First-principles data

sodium–oxygen complex in AlN by VASP (PBE+U) -> defect level above the VBM 1.612 eV, hole capture barrier 0.665 eV, DLTS peak position 809 K, radiative capture coefficient C_n 0.178 10⁻¹³ cm³/s
YP2 (P21/c), (11-1) surface by r2SCAN+rVV10 -> surface energy γ 1.25 J/m^2
SnO, doped with 10^19.6 cm⁻³ Li, grown at 520 °C with anion share 1 by VASP (PBEsol) -> decimal logarithm of the hole number density per cubic centimetre 19.62, acceptor ionization energy 0.0606 eV, log₁₀ of the solubility C_sol in cm⁻³ 19.41, dopant supersaturation 0.0471 eV
NePt3O4 (Pm-3n), spin-restricted by r2SCAN+rVV10 -> calculated energy gap 0.00 eV
GeSi grown at 800 °C with 10% Si and Ga doping of 10^19.25 cm⁻³ by our DFT code (r2SCAN) (remark: in holes, at the solubility limit) -> log10 doping limit (cm⁻³) 20.86
Mn2TeI2 (P-3m1) by r2SCAN+rVV10 -> maximum local magnetic moment 4.46 Bohr magnetons, magnetization 0.00 T, energy of the lowest non-ferromagnetic order relative to the ferromagnetic state -45.4 meV per magnetic atom
WS2 grown at 1000 °C (anion share 0) with Nb at a doping level of 10^19.6 cm⁻³ by our DFT code (r2SCAN) -> decimal logarithm of the hole number density per cubic centimetre 19.17, acceptor ionization energy 0.110 eV, dopant supersaturation -0.408 eV
La3Y (Pm-3m) by DFT (PBE) -> net spin moment 0.00 μ_B/atom